First-principles data

RPBE//rev-vdW-DF2 run on surface reaction RuF₅(ads) + SiH₃(ads) → RuF₄(ads) + SiH₃F(ads) on Ru(0001) (remark: a lower path, on which other bonds change too, may exist; a reactant or product has no intact minimum; further bonds break past the saddle) finished: transition-state energy relative to the separately adsorbed reactants = 1.15 eV